Formula; System; Theory; Remark; Result
an isolated pair of neutral He and Re atoms; lowest electronic state found, spin-unrestricted; scalar-relativistic Hartree-Fock; unlike r2SCAN's; "number of unpaired electrons (nα − nβ) at r = 0.5 Å 3; number of unpaired electrons (nα − nβ) at r = 0.6 Å 3; number of unpaired electrons (nα − nβ) at r = 0.7 Å 3; number of unpaired electrons (nα − nβ) at r = 0.8 Å 3; number of unpaired electrons (nα − nβ) at r = 0.9 Å 3; number of unpaired electrons (nα − nβ) at r = 1.4 Å 5"
an isolated pair of neutral Be atoms; lowest electronic state found, spin-unrestricted; scalar-relativistic ωB97M-V; unlike r2SCAN's; number of unpaired electrons (nα − nβ) at r = 1.8 Å 0.00
pair of neutral Ne and Pt atoms in vacuum; lowest-lying state found, unrestricted orbitals; scalar-relativistic r2SCAN; -; "number of unpaired electrons (nα − nβ) at r = 0.6 Å 0.00; number of unpaired electrons (nα − nβ) at r = 0.9 Å 0.00; number of unpaired electrons (nα − nβ) at r = 1 Å 0.00; number of unpaired electrons (nα − nβ) at r = 1.1 Å 0.00; number of unpaired electrons (nα − nβ) at r = 1.2 Å 0.00; number of unpaired electrons (nα − nβ) at r = 1.3 Å 0.00"
pair of neutral F and Sc atoms in vacuum; lowest-lying state found, unrestricted orbitals; scalar-relativistic r2SCAN; -; "number of unpaired electrons (nα − nβ) at r = 0.125 Å 0.00; number of unpaired electrons (nα − nβ) at r = 0.15 Å 0.00; number of unpaired electrons (nα − nβ) at r = 0.2 Å 0.00; number of unpaired electrons (nα − nβ) at r = 0.25 Å 0.00; number of unpaired electrons (nα − nβ) at r = 0.3 Å 0.00; number of unpaired electrons (nα − nβ) at r = 0.35 Å 0.00"
pair of neutral Ag and In atoms in vacuum; lowest-lying state found, unrestricted orbitals; scalar-relativistic r2SCAN; -; "number of unpaired electrons (nα − nβ) at r = 0.9 Å 2; number of unpaired electrons (nα − nβ) at r = 1 Å 2; number of unpaired electrons (nα − nβ) at r = 1.1 Å 2; number of unpaired electrons (nα − nβ) at r = 1.2 Å 2; number of unpaired electrons (nα − nβ) at r = 1.3 Å 2; number of unpaired electrons (nα − nβ) at r = 1.4 Å 2"
pair of neutral Xe and Ir atoms in vacuum; lowest-lying state found, unrestricted orbitals; scalar-relativistic LDA; unlike r2SCAN's; number of unpaired electrons (nα − nβ) at r = 2.6 Å 1
pair of neutral P and Mo atoms in vacuum; lowest-lying state found, unrestricted orbitals; scalar-relativistic Hartree-Fock; unlike r2SCAN's; "number of unpaired electrons (nα − nβ) at r = 1.1 Å 3; number of unpaired electrons (nα − nβ) at r = 1.2 Å 5"
an isolated pair of neutral Ne and Fe atoms; lowest electronic state found, spin-unrestricted; scalar-relativistic CCSD(T); unlike r2SCAN's; number of unpaired electrons (nα − nβ) at r = 0.25 Å 0.00
an isolated pair of neutral Tc and I atoms; lowest electronic state found, spin-unrestricted; scalar-relativistic r2SCAN; -; number of unpaired electrons (nα − nβ) at r = 2.4 Å 6
an isolated pair of neutral O and Ru atoms; lowest electronic state found, spin-unrestricted; scalar-relativistic r2SCAN; -; "number of unpaired electrons (nα − nβ) at r = 0.15 Å 2; number of unpaired electrons (nα − nβ) at r = 0.2 Å 2; number of unpaired electrons (nα − nβ) at r = 0.25 Å 2; number of unpaired electrons (nα − nβ) at r = 0.3 Å 2; number of unpaired electrons (nα − nβ) at r = 0.35 Å 2; number of unpaired electrons (nα − nβ) at r = 0.4 Å 2"
pair of neutral Li and In atoms in vacuum; lowest-lying state found, unrestricted orbitals; scalar-relativistic r2SCAN; -; "number of unpaired electrons (nα − nβ) at r = 0.1 Å 2; number of unpaired electrons (nα − nβ) at r = 0.125 Å 2; number of unpaired electrons (nα − nβ) at r = 0.15 Å 2; number of unpaired electrons (nα − nβ) at r = 0.2 Å 2; number of unpaired electrons (nα − nβ) at r = 0.25 Å 2; number of unpaired electrons (nα − nβ) at r = 0.3 Å 2"
an isolated pair of neutral Mg and Sn atoms; lowest electronic state found, spin-unrestricted; scalar-relativistic r2SCAN; -; "number of unpaired electrons (nα − nβ) at r = 0.5 Å 0.00; number of unpaired electrons (nα − nβ) at r = 0.6 Å 0.00; number of unpaired electrons (nα − nβ) at r = 0.7 Å 0.00; number of unpaired electrons (nα − nβ) at r = 0.9 Å 2; number of unpaired electrons (nα − nβ) at r = 1 Å 2; number of unpaired electrons (nα − nβ) at r = 1.1 Å 2"
an isolated pair of neutral Ca and Zn atoms; lowest electronic state found, spin-unrestricted; scalar-relativistic r2SCAN; -; "number of unpaired electrons (nα − nβ) at r = 3 Å 0.00; number of unpaired electrons (nα − nβ) at r = 3.25 Å 0.00"
pair of neutral Cu and Hf atoms in vacuum; lowest-lying state found, unrestricted orbitals; scalar-relativistic Hartree-Fock; unlike r2SCAN's; "number of unpaired electrons (nα − nβ) at r = 2 Å 3; number of unpaired electrons (nα − nβ) at r = 2.2 Å 3"
pair of neutral As and Tc atoms in vacuum; lowest-lying state found, unrestricted orbitals; scalar-relativistic Hartree-Fock; unlike r2SCAN's; "number of unpaired electrons (nα − nβ) at r = 1.5 Å 4; number of unpaired electrons (nα − nβ) at r = 1.6 Å 4; number of unpaired electrons (nα − nβ) at r = 1.8 Å 4"
pair of neutral Ge and Bi atoms in vacuum; lowest-lying state found, unrestricted orbitals; scalar-relativistic ωB97M-V; unlike r2SCAN's; number of unpaired electrons (nα − nβ) at r = 0.6 Å 1